Crystal; Symmetry; System; Method; Remark; Result
CdIn2Te2Se2; C2; -; WC; -; computed minimum vertical band gap 0.688 eV
In2SnS; I-42d; +2.25% uniaxial strain along [110], other dimensions held; PET-OMat-S (machine-learned potential); without LO-TO splitting; highest optical phonon frequency at Γ 200 cm-1